Calculated properties

DFT-r2SCAN run on AlSb (aluminum antimonide) in F-43m, no. 216, shear plane (111), shear direction [11-2], remaining stresses zero finished: Al-Sb bond length (most elongated bond of this type) under a shear strain of 0% = 2.674 Å, Al-Sb bond length (most elongated bond of this type) under a shear strain of 1.4% = 2.674 Å, Al-Sb bond length (most elongated bond of this type) under a shear strain of 3.5% = 2.675 Å, Al-Sb bond length (most elongated bond of this type) under a shear strain of 7% = 2.678 Å, Al-Sb bond length (most elongated bond of this type) under a shear strain of 10.5% = 2.683 Å, Al-Sb bond length (most elongated bond of this type) under a shear strain of 14% = 2.690 Å